Simulation summary

CaPd3O6 [Cmmm], temperature: 300; Boltzmann equation in PET-MAD, on a structure that the potential relaxed and DFT didn't; fractional contribution of the wave-like channel to κph at T = 300 K from the BTE using a machine-learning potential (MLP): 0.89 %; 4ph share of the total scattering rate of heat-carrying phonons at 300 K (phonon BTE with an ML potential): 5.0 %; phonon mean free path at 50% cumulative lattice thermal conductivity at 300 K (BTE, machine-learning potential): 109.5 nm; κ_lat (a axis, 300 K, MLIP-BTE): 30.55 W/(m·K); κ_lat along the b axis at 300 K from the phonon Boltzmann equation with a machine-learned potential: 23.02 W/(m·K); lattice thermal conductivity along the c axis at 300 K (BTE, MLIP): 33.49 W/(m·K)
MoB4 [P63/mmc]; DFT (r2SCAN); shear modulus: 223 GPa; modulus of elasticity in tension: 533 GPa
ruthenium monosilicide [F-43m]; HSEsol; static dielectric constant ε0: 48.0
PtV2Se6 [C2/m], (40-1) facet; r2SCAN+rVV10; vacuum work function: 5.37 eV
RuAl6Ge2 [P-62m]; r2SCAN, from the optical spectrum; intraband plasma frequency: 5.20 eV
HfTaNi [P4/mbm], (201) facet, without spin polarization; DFT (r2SCAN); E_surf: 2.42 J/m^2
RbVTeO6 [Ima2], temperature: 300; hybrid DFT (HSE06); largest eigenvalue of the κl tensor at 300 K (HSE06 + BTE): 2.61 W/(m·K); average isotopically pure lattice thermal conductivity at 300 K (BTE, HSE06): 2.01 W/(m·K); relative contribution of four-phonon processes to the scattering of heat-carrying modes at 300 K, from the Boltzmann transport equation with HSE06: 11.5 %; Λ50 at 300 K (phonon BTE, HSE06): 2.7 nm; a-axis lattice thermal conductivity at 300 K (BTE, HSE06): 2.61 W/(m·K); κ_lat along the b axis at 300 K from the phonon Boltzmann equation in HSE06: 1.89 W/(m·K)
Cu2Al2Te3Se [C2]; r2SCAN+rVV10; volume: 25.5 Å³/atom
MgCdSb4 [F222], temperature: 600, bands: hse06, carriers: electrons, doping: 19; strained cells' levels (r2SCAN, without spin-orbit coupling); deformation potential Ξ of the conduction band: 3.3 eV
LaBiO2Te [Cmcm]; DFT (r2SCAN); net spin moment: 0.00 Bohr magnetons per atom
BaLaY3Si3O13 [P21]; DFT (r2SCAN); ΔEf: -3.54 eV per atom
ScTe [P63/mmc]; DFT (r2SCAN); root mean square Fermi velocity: 2.82 10⁵ m/s; intraband plasma frequency for a-axis polarisation: 2.49 eV; unscreened plasma frequency along b: 2.49 eV; c-axis plasma frequency: 1.73 eV
BeSiF6 [R-3]; DFT (r2SCAN); incompressibility: 69 GPa
CdAsP [Pna21], temperature: 300; derived from AMSET without the carriers' screening of phonons (r2SCAN's bands fitted to HSE06's, with spin-orbit coupling), and from the phonons' Boltzmann equation (r2SCAN+rVV10); figure of merit zT at 300 K and optimal hole doping, with κl from first principles: 0.12
distrontium cerium oxide [Pnma]; hybrid DFT (HSE06); highest zone-centre vibrational wavenumber from HSE06, excluding the LO shift: 665 1/cm; IR intensity of the strongest mode (HSE06): 1000 km/mol per formula unit; ΣI_IR/V (all modes, HSE06): 49.85 km/mol per Å³; relative contribution of the most intense peak to the total infrared intensity at the HSE06 level: 17 %
ReTcO6 [P4/mmm]; DFT (r2SCAN); ρ_calc: 6.02 g cm⁻³; formation energy ΔEcp relative to the most competing phases: 3 meV atom⁻¹; energy of cohesion: 5.44 eV per atom; DOS at the Fermi level: 0.25 per eV per atom
CaAlO(BO3) [Pccn]; DFT (r2SCAN); net spin moment: 0.00 Bohr magnetons per atom
Sc3C4 [P2/c]; DFT (r2SCAN); ρ_calc: 3.63 g cm⁻³; formation energy ΔEcp relative to the most competing phases: 28 meV atom⁻¹; energy of cohesion: 6.60 eV per atom; DOS at the Fermi level: 0.28 per eV per atom
Sc3TaO7 [Cm]; hybrid DFT (HSE06); calculated direct band gap: 5.43 eV
La2Pd15Au2 [R-3m], (01-12) facet; DFT (r2SCAN); E_surf: 1.48 J/m^2
GeB39As37Te [P3]; hybrid DFT (HSE06); volume: 13.7 Å³/atom
Cs2CrH5 [P4/mmm]; DFT (r2SCAN); volume: 20.9 Å³/atom
Ag4Zn [Pnma]; r2SCAN, at 300 K with vibrations; mean atomic volume at T = 300 K (r²SCAN, lattice vibrations included): 16.96 Å³/atom
Na6BeO4 [P63mc]; DFT (r2SCAN); optical dielectric constant calculated with r2SCAN: 2.83